Simulation summary

CaGe2As2 (R-3m); rVV10; lowest Γ-point phonon frequency excluding acoustic modes (imaginary reported as negative): 60.08 cm-1
LaRh2B2N (I4/mmm); PBEsol; lowest Γ-point phonon frequency excluding acoustic modes (imaginary reported as negative): 116.3 cm-1
MgNi5 (Cmmm); EAM (force field); lowest Γ-point phonon frequency excluding acoustic modes (imaginary reported as negative): 58.11 cm-1
Cs2AuCuSe2 (C2/m); PBEsol; lowest Γ-point phonon frequency excluding acoustic modes (imaginary reported as negative): 22.99 cm-1